[RPBE] Cu (fcc) sigma-3 (112)[1-10] symmetric tilt grain boundary containing Au, 1 solute atom per 0.63 nm² (remark: only its sign in r2SCAN was checked against measurements): ΔW_sep per solute atom (Rice-Wang), solute at the most stable site of either fracture surface, negative for embrittlement = -0.39 eV
[RPBE] aluminum at the Σ5 (310)[001] symmetric tilt grain boundary in bcc tungsten, 1 solute atom per 0.79 nm² (remark: only its sign in r2SCAN was checked against measurements): ΔW_sep per solute atom (Rice-Wang), solute at the most stable site of either fracture surface, negative for embrittlement = -1.48 eV
[RPBE] Cu at a Si site of the coincidence interface joining the (110) face of tetragonal MoSi2 to the (110) face of bcc Ta, area per solute 1.06 nm², surface cell ratio 3:7, relative rotation 24.7°, residual Ta strain 1.4% / -3.1% (remark: the same calculation in r2SCAN missed its lab check; an idealized interface, with no sites tried inside the Ta; the conductor would break within itself first): Δ(2γ_int) per solute atom in the Rice-Wang model, solute on the MoSi2 fracture surface (negative = embrittling) = -0.75 eV
[r²SCAN] P at the Σ11 (113)[1-10] symmetric tilt grain boundary in bcc Mo, one solute atom per 0.99 nm² (remark: only its sign was checked against measurements): ΔW_sep per solute atom (Rice-Wang), solute at the most stable site of either fracture surface, negative for embrittlement = -0.84 eV, ΔW_sep per unit area with the solute on its preferred fracture surface, at the most stable site = -0.14 J/m^2
[r²SCAN] Al on the Mo site at the tetragonal MoSi2(110)/O-terminated α-quartz SiO2(0001) coincidence interface, areal solute density 1/1.59 nm⁻², commensurate 9:7 surface cells, θ = 19°, ε(SiO2) = 4.4%, 4% (remark: this method missed its lab check; an idealized interface, with no sites tried inside the SiO2; the partner has distorted; the conductor would break within itself first; the fracture surfaces are metastable; the bare oxygen-rich face may have a lower form): Δ(2γ_int) per solute atom in the Rice-Wang model, solute on the MoSi2 fracture surface (negative = embrittling) = -0.47 eV, change in interfacial work of separation ΔW_sep per area, solute on the MoSi2 side after fracture = -0.05 J/m^2
[r²SCAN] interstitial F in the Σ5 (310)[001] symmetric tilt GB of CaF2-structured NiSi2, 1 solute atom per 0.92 nm² (remark: not checked against measurements; the fracture surfaces are metastable; the cut leaves faces that lie above the crystal's plain ones): ΔW_sep per solute atom (Rice-Wang), solute at the most stable site of either fracture surface, negative for embrittlement = -1.77 eV, ΔW_sep per unit area with the solute on its preferred fracture surface, at the most stable site = -0.31 J/m^2
[r²SCAN] B at the coincidence interface of Ir(111) with N-terminated WC-type TaN(0001), one solute atom per 1.02 nm², matched at 16:13 surface cells, rotated by 13.9°, TaN strained by 2.7% and 2.7% (remark: this method missed its lab check; an idealized interface, with no sites tried inside the TaN; the fracture surfaces are metastable): Δ(2γ_int) per solute atom in the Rice-Wang model, solute on the TaN fracture surface (negative = embrittling) = -0.28 eV, change in interfacial work of separation ΔW_sep per area, solute on the TaN side after fracture = -0.04 J/m^2
[PBEsol] P at the coincidence interface of Ru(0001) with TiN(001), one solute atom per 1.01 nm², matched at 16:11 surface cells, rotated by 4.3°, TiN strained by 3.1% and -0.2% (remark: the same calculation in r2SCAN missed its lab check; an idealized interface, with no sites tried inside the TiN): Δ(2γ_int) per solute atom in the Rice-Wang model, solute on the TiN fracture surface (negative = embrittling) = 1.81 eV
[PBEsol] Au at the Mo(001)/TiN(001) coincidence interface, areal solute density 1/0.79 nm⁻², commensurate 8:9 surface cells, θ = 45°, ε(TiN) = -0.7%, -0.7% (remark: the same calculation in r2SCAN missed its lab check; an idealized interface, with no sites tried inside the TiN): Δ(2γ_int) per solute atom in the Rice-Wang model, solute on the TiN fracture surface (negative = embrittling) = 2.55 eV
[PBEsol] Mn-for-Ti substitution at the (113) twin interface in TiSi2 with the C54 structure, solute coverage of one atom per 0.72 nm², a < b < c setting (remark: not checked against measurements; the fracture surfaces are metastable): ΔW_sep per solute atom (Rice-Wang), solute at the most stable site of either fracture surface, negative for embrittlement = 0.47 eV
[RPBE] interfacial Pd at coincident Cu(111)/w-AlN(000-1) (N-terminated), areal solute density 1/0.72 nm⁻², commensurate 13:9 surface cells, θ = 13.9°, ε(AlN) = -2.2%, -2.2% (remark: the same calculation in r2SCAN missed its lab check; an idealized interface, with no sites tried inside the AlN; the cell's two interfaces act on each other across the thin layer; the fracture surfaces are metastable; the conductor would break within itself first): Rice-Wang change in work of separation per solute atom, solute on the Cu fracture surface (negative if embrittling) = -0.15 eV
[rev-vdW-DF2] F at the coincidence interface of Cu(111) with two sheets of graphene, one solute atom per 0.66 nm², matched at 12:13 surface cells, rotated by 16.1°, graphene strained by -1.5% and -1.5% (remark: the same calculation in r2SCAN missed its lab check; an idealized interface, with no sites tried inside the graphene): change in ideal cleavage energy per impurity atom with the impurity staying on graphene (Rice–Wang, negative if weakening) = 1.86 eV
[r²SCAN] Mo on the Ni site at the (101) twin boundary in MnP-type NiSi, 1 solute atom per 1.01 nm² (remark: not checked against measurements; the fracture surfaces are metastable): ΔW_sep per solute atom (Rice-Wang), solute at the most stable site of either fracture surface, negative for embrittlement = -1.26 eV, ΔW_sep per unit area with the solute on its preferred fracture surface, at the most stable site = -0.20 J/m^2, FS segregation energy of the solute from a substitutional site in bulk NiSi, minimum-energy site on either fracture surface (negative = bound) = -1.49 eV
[RPBE+D4] P at the coincidence interface of Ir(111) with two sheets of graphene, one solute per 0.83 nm² of interface, 13:16 surface-cell match, rotation angle 13.9°, graphene under -0.5% and -0.5% in-plane strain (remark: the same calculation in r2SCAN missed its lab check; an idealized interface, with no sites tried inside the graphene; its dispersion energy is unsure; its electronic state is unsure): change in ideal cleavage energy per impurity atom with the impurity staying on graphene (Rice–Wang, negative if weakening) = 4.80 eV
[RPBE] Ni_Ir at the Σ5 (310)[001] STGB of CsCl-type IrAl, 1 solute atom per 0.85 nm² (remark: not checked against measurements): ΔW_sep per solute atom (Rice-Wang), solute at the most stable site of either fracture surface, negative for embrittlement = -0.04 eV
[PBEsol] Ti on the Al site at the CSL interface between Al-terminated θ-CuAl2(001) and O-terminated α-quartz SiO2(0001), areal solute density 1/1.08 nm⁻², commensurate 3:5 surface cells, θ = 15°, ε(SiO2) = 3.5%, -0.4% (remark: the same calculation in r2SCAN missed its lab check; an idealized interface, with no sites tried inside the SiO2; the partner has distorted; the conductor would break within itself first; the fracture surfaces are metastable; the bare oxygen-rich face may have a lower form): Δ(2γ_int) per solute atom in the Rice-Wang model, solute on the CuAl2 fracture surface (negative = embrittling) = 0.17 eV
[PBEsol] Ti in place of Si at the WSi2(110) (tetragonal) / TaN(0001) (WC-type, Ta-terminated) coincidence interface, areal solute density 1/0.71 nm⁻², commensurate 4:9 surface cells, θ = 0.2°, ε(TaN) = 3.1%, 2.3% (remark: the same calculation in r2SCAN missed its lab check; an idealized interface, with no sites tried inside the TaN; the conductor would break within itself first): Δ(2γ_int) per solute atom in the Rice-Wang model, solute on the WSi2 fracture surface (negative = embrittling) = -0.50 eV
[r²SCAN] Ir (fcc) sigma-3 (111)[1-10] symmetric tilt grain boundary containing Co, 1 solute atom per 0.77 nm² (remark: only its sign was checked against measurements): ΔW_sep per solute atom (Rice-Wang), solute at the most stable site of either fracture surface, negative for embrittlement = -0.18 eV, ΔW_sep per unit area with the solute on its preferred fracture surface, at the most stable site = -0.04 J/m^2
[RPBE] Ag-segregated Mo(110)/3C-SiC(111) coincidence interface, Si-terminated, areal solute density 1/0.84 nm⁻², commensurate 6:5 surface cells, θ = 19.5°, ε(SiC) = 2.3%, 0.2% (remark: the same calculation in r2SCAN missed its lab check; an idealized interface, with no sites tried inside the SiC; includes a transfer of charge that parted faces wouldn't have): Δ(2γ_int) per solute atom in the Rice-Wang model, solute on the SiC fracture surface (negative = embrittling) = -1.38 eV
[r²SCAN] Co-for-Si substitution at the (211) twin boundary in C11b MoSi2, 1 solute atom per 0.85 nm² (remark: not checked against measurements): solute-induced change in the work of separation per solute atom in the Rice-Wang model, solute staying where cleavage leaves it (negative = embrittling) = 1.85 eV, W_sep(segregated) − W_sep(clean), as-cleaved solute position = 0.35 J/m^2, ΔE_seg,surf vs substitutional site in bulk MoSi2, as-cleaved solute position, negative if bound = -0.15 eV
[RPBE] Mn on an Al site at the Al-terminated θ-CuAl2(001)/Ta-terminated WC-type TaN(0001) coincidence interface, areal solute density 1/1.08 nm⁻², commensurate 3:15 surface cells, θ = 15°, ε(TaN) = 0.1%, -3.7% (remark: the same calculation in r2SCAN missed its lab check; an idealized interface, with no sites tried inside the TaN; the fracture surfaces are metastable; the conductor would break within itself first): Δ(2γ_int) per solute atom in the Rice-Wang model, solute on the CuAl2 fracture surface (negative = embrittling) = -0.91 eV
[r2SCAN+rVV10] Co at the coincidence interface of Mo(110) with two sheets of graphene, one solute per 1.12 nm² of interface, 16:22 surface-cell match, rotation angle 6.2°, graphene under -0.1% and -2.6% in-plane strain (remark: the same calculation in r2SCAN missed its lab check; an idealized interface, with no sites tried inside the graphene): change in ideal cleavage energy per impurity atom with the impurity staying on graphene (Rice–Wang, negative if weakening) = 3.92 eV, solute-induced change in the work of separation per unit area (solute on the graphene fracture surface) = 0.56 J/m^2
[PBEsol] interstitial B at the Σ9 (221)[1-10] symmetric tilt grain boundary in fluorite CoSi2, 1 solute atom per 1.27 nm² (remark: not checked against measurements; it's nearly two separate defects in one place; on the faces it's nearly two separate defects): ΔW_sep per solute atom (Rice-Wang), solute at the most stable site of either fracture surface, negative for embrittlement = -0.88 eV
[r²SCAN] interstitial F at the metastable form of the coincidence interface of C54 TiSi2(001) with N-terminated TiN(111), one solute per 1.38 nm² of interface, 7:19 surface-cell match, rotation angle 4.2°, TiN under -3.1% and -3.6% in-plane strain, a shortest, c longest (remark: this method missed its lab check; an idealized interface, with no sites tried inside the TiN; the clean interface may be only metastable; the fracture surfaces are metastable; the host has moments that may be an artifact; the conductor would break within itself first): Δ(2γ_int) per solute atom in the Rice-Wang model, solute on the TiSi2 fracture surface (negative = embrittling) = -2.82 eV, change in interfacial work of separation ΔW_sep per area, solute on the TiSi2 side after fracture = -0.33 J/m^2
[r²SCAN] P_Sc at the Al3Sc(111)//Ti(0001) CSL interface, area per solute 0.87 nm², surface cell ratio 1:4, relative rotation 0°, residual Ti strain -1.6% / -1.6% (remark: this method missed its lab check; an idealized interface, with no sites tried inside the Ti; the conductor would break within itself first): Δ(2γ_int) per solute atom in the Rice-Wang model, solute on the Al3Sc fracture surface (negative = embrittling) = 1.00 eV, change in interfacial work of separation ΔW_sep per area, solute on the Al3Sc side after fracture = 0.18 J/m^2
[RPBE] V at the Mo(110)/β-Si3N4(0001) coincidence interface, areal solute density 1/1.05 nm⁻², commensurate 15:2 surface cells, θ = 19.5°, ε(Si3N4) = 3.6%, 1.5% (remark: the same calculation in r2SCAN missed its lab check; an idealized interface, with no sites tried inside the Si3N4; the fracture surfaces are metastable; the parted face has a broken bond, near which the guest sits; includes a transfer of charge that parted faces wouldn't have): Δ(2γ_int) per solute atom in the Rice-Wang model, solute on the Si3N4 fracture surface (negative = embrittling) = -1.34 eV
[r²SCAN] Mg substituting for Ni at the Σ3 (111)[1-10] symmetric tilt grain boundary in CsCl-type NiAl, one solute atom per 0.57 nm² (remark: not checked against measurements; the fracture surfaces are metastable): solute-induced change in the work of separation per solute atom in the Rice-Wang model, solute staying where cleavage leaves it (negative = embrittling) = -0.98 eV, W_sep(segregated) − W_sep(clean), as-cleaved solute position = -0.28 J/m^2, ΔE_seg,surf vs substitutional site in bulk NiAl, as-cleaved solute position, negative if bound = -1.30 eV
[PBEsol] Ga at the coincidence interface of Cu(111) with O-terminated α-quartz SiO2(0001), one solute atom per 0.66 nm², matched at 4:1 surface cells, rotated by 0°, SiO2 strained by 2.8% and 2.8% (remark: the same calculation in r2SCAN missed its lab check; an idealized interface, with no sites tried inside the SiO2; the conductor would break within itself first; the bare oxygen-rich face may have a lower form): Rice-Wang change in work of separation per solute atom, solute on the Cu fracture surface (negative if embrittling) = -0.09 eV
[RPBE] interfacial Be at coincident Cu(111)/Ru(0001), area per solute 0.72 nm², surface cell ratio 13:12, relative rotation 16.1°, residual Ru strain -2.7% / -2.7% (remark: the same calculation in r2SCAN missed its lab check; an idealized interface, with no sites tried inside the Ru; the conductor would break within itself first): Rice-Wang change in work of separation per solute atom, solute on the Cu fracture surface (negative if embrittling) = 0.25 eV
[PBEsol] Mg impurity at the Mo(110)/bcc-Ta(110) coincidence-site-lattice interface, area per solute 0.63 nm², surface cell ratio 9:8, relative rotation 19.5°, residual Ta strain 1.1% / 1.1% (remark: the same calculation in r2SCAN missed its lab check; an idealized interface, with no sites tried inside the Ta; an atom of the conductor has entered the other material): Rice-Wang change in work of separation per solute atom, solute on the Ta fracture surface (negative if embrittling) = -1.32 eV
[r²SCAN] Zr at the coincidence interface of Mo(110) with Ru(0001), one solute atom per 1.05 nm², matched at 15:16 surface cells, rotated by 24.7°, Ru strained by 3% and 0.9% (remark: this method missed its lab check; an idealized interface, with no sites tried inside the Ru): Rice-Wang change in work of separation per solute atom, solute on the Mo fracture surface (negative if embrittling) = -0.58 eV, change in work of separation per unit area (solute on the Mo fracture surface) = -0.09 J/m^2
[RPBE] Ru at the coincidence interface of Rh(111) with Ta-terminated WC-type TaN(0001), one solute atom per 1.00 nm², matched at 16:13 surface cells, rotated by 13.9°, TaN strained by 1.5% and 1.5% (remark: the same calculation in r2SCAN missed its lab check; an idealized interface, with no sites tried inside the TaN; the conductor would break within itself first): Rice-Wang change in work of separation per solute atom, solute on the Rh fracture surface (negative if embrittling) = -0.17 eV